Ni2TaTe2 (001) surface (Pnma), NSP calculation; r2SCAN+rVV10; work function 4.46 eV
C2TaTi (110) surface (P4/mmm); r²SCAN; work function 3.77 eV